{"formula": "molybdenum monoboride", "sg": "C2/c, no. 15", "xc": "LDA (VWN)", "density of states within about 0.4 eV of the Fermi level [states/eV per atom]": 0.441}
{"formula": "Cd3Hg3S2Se4", "sg": "P1", "xc": "HSE06", "computed band gap [eV]": 0.81}
{"formula": "As2Ga4InSb3", "sg": "Cm, no. 8", "xc": "r2SCAN0", "computed widest gap near the Fermi level [eV]": 1.348, "computed gap between filled and empty levels [eV]": 1.348}
{"formula": "Ag2Al(101) surface", "sg": "P4/nmm, no. 129", "case": "11.1 Å slab", "xc": "EAM (force field)", "surface energy [J/m²]": 1.08}
{"formula": "BaF6V2(10-11) surface", "sg": "P-31m, no. 162", "case": "14.3 Å slab", "xc": "r2SCAN", "remark": "not the ground state", "electron affinity [eV]": 1.49}
{"formula": "AgAlZr", "sg": "P-62m, no. 189", "xc": "PBEsol", "volume [Å³ per atom]": 18.3}
{"formula": "NbPd", "case": "(100) film, about 9 Å thick (on the ordered crystal's own axes), with Ta for the outermost Nb", "xc": "PBEsol", "mean distance to the nearest neighbour [Å]": 2.666, "height between the outermost atoms [Å]": 6.747, "distance from a replaced site to the nearest atom of the rest of the film [Å]": 2.654}
{"formula": "Cd3Ga2GeO8", "sg": "Cm", "case": "neutral O vacancy (site 2 of 8), 28-atom cell, from the pure elements", "xc": "LDA", "remark": "doubtful: it includes the strain energy of another functional's geometry", "formation energy [eV]": 3.63}
{"formula": "Ti3TaSn2", "sg": "P-3m1", "case": "(10-10) surface, 12.1 Å film", "xc": "SevenNet-l3i5 (machine-learned potential)", "surface energy [J/m²]": 1.33}
{"formula": "AgGe4Ni3Y2", "sg": "C222, no. 21", "case": "Zn_Ge (site 2 of 3), substitution level 1/12", "xc": "r2SCAN", "density of states within about 0.4 eV of the Fermi level [states/eV per atom]": 0.459}
{"formula": "AsLa8S3Se4", "sg": "R-3m, no. 166", "case": "Sr_La (next to 3 S and 3 Se), substitution level 1/16", "xc": "rMS-RPBEl", "substitution energy [eV]": 0.20}
{"formula": "AlAs6In6Sb", "sg": "Cm, no. 8", "case": "Si_As (site 2 of 6), substitution level 1/18", "xc": "LDA", "remark": "doubtful: it includes the strain energy of another functional's geometry", "substitution energy [eV]": 1.32}
{"formula": "SrPdP", "sg": "I41md", "case": "(100) surface, 6.3 Å film", "xc": "HSE06", "remark": "doubtful: it includes the strain energy of another functional's geometry", "surface energy [J/m²]": 1.08}
{"formula": "Al2CLaMn2", "sg": "P4/mmm, no. 123", "case": "neutral C_Al, supercell size: 24 atoms, reference: pure elements", "xc": "MACE-MPA-0 (machine-learned potential)", "formation energy [eV]": 1.70}
{"formula": "wurtzite-derived zinc silicon nitride", "case": "Co_Zn, substitution level 1/8", "xc": "HISS", "computed widest gap near the Fermi level [eV]": 5.383, "computed gap between filled and empty levels [eV]": 5.383, "net spin moment of the cell [μB]": 3, "largest spin moment on one atom [μB]": 2.587}
{"formula": "Mo7CrN8", "sg": "P3m1", "case": "Bi substituting for Mo (site 3 of 3), 1 in 14", "xc": "PBEsol", "density of states within about 0.4 eV of the Fermi level [states/eV per atom]": 0.473, "spin polarisation near the Fermi level [%]": -5.16, "net spin moment of the cell [μB]": 1.301, "largest spin moment on one atom [μB]": 0.981}
{"formula": "Hf3Zr2S9Te", "sg": "Cm", "case": "sheet, 2 layers", "xc": "HSE06+D3", "computed band gap [eV]": 0.77}
{"formula": "CaCoO2", "sg": "Cmmm", "xc": "PBEsol", "remark": "doubtful", "formation energy [eV per atom]": -1.71}
{"formula": "1T-titanium ditelluride", "sg": "P-3m1, no. 164", "case": "Ge_Te, substitution level 1/18", "xc": "r2SCAN+D3(BJ)", "density of states within about 0.4 eV of the Fermi level [states/eV per atom]": 0.435}
{"formula": "NaO6Pb2Sc", "sg": "R3, no. 146", "case": "Bi_Pb (site 1 of 2), substitution level 1/6", "xc": "SCAN", "remark": "doubtful: it includes the strain energy of another functional's geometry", "substitution energy [eV]": 0.14}
{"formula": "EuPdP", "sg": "P63/mmc", "xc": "PBEsol", "lattice constant a [Å]": 4.111, "lattice constant c [Å]": 8.085, "density [g/cm³]": 8.120, "mean distance to the nearest neighbour [Å]": 2.622, "shortest distance between two atoms [Å]": 2.374, "expt.": "a = 4.15, c = 8.112 Å (Ni2In type)"}
{"formula": "Ge2Si2Y3(001) surface", "sg": "C2/m, no. 12", "case": "6.7 Å slab", "xc": "HSE06", "density of states within about 0.2 eV of the Fermi level [states/eV per atom]": 0.457}
{"formula": "Cs2F6NaTi", "sg": "Fm-3m, no. 225", "case": "neutral Ti_i, simulation box of 30 atoms", "xc": "HSE06", "density of states within about 0.4 eV of the Fermi level [states/eV per atom]": 0.046, "spin polarisation near the Fermi level [%]": 62.36, "net spin moment of the cell [μB]": 3, "largest spin moment on one atom [μB]": 0.770}
{"formula": "Fe4RhTi5", "sg": "P4/mmm, no. 123", "xc": "SevenNet-0 (machine-learned potential)", "formation energy [eV per atom]": -0.54}